Simulation summary

the gas-phase dissociation SiH3⁺ → SiH2 + H⁺
functional: ωB97M-V//ωB97X-D3(BJ)
remark: not checked against measurements
ΔE_diss(0 K): 8.29 eV

a free-standing (100) film of 6 cation layers cut from monoclinic (P21/c) HfO2, with 4 H2O taken up on each face per 27 Å² cell
functional: r2SCAN on r2SCAN+rVV10 geometries
remark: the same calculation in r2SCAN+rVV10 missed its lab check
E_surf (mean of both faces, relative to the crystal and free H2O at 0 K): -0.9 J/m²
binding energy per adsorbed H2O relative to the pristine film (negative for favorable binding): -1.206 eV